At the r²SCAN level, LaO2 (space group C2/m) shows a shortest distance from La to another atom of 2.404 Å.